Calculated properties

We ran DFT (r2SCAN) on a (110) slab of cubic perovskite NbBaO3 and found that its surface energy per unit area is 1.52 J/m2.